r2SCAN+rVV10 predicts that a freestanding HfO2 membrane with (-111) faces and 2 cation layers, derived from the monoclinic P21/c polymorph (unpassivated) (remark: this method missed its lab check) has a (d_1,2 − d_bulk)/d_bulk for cation planes numbered from the surface (mean over both sides of the slab) of 0.8 %.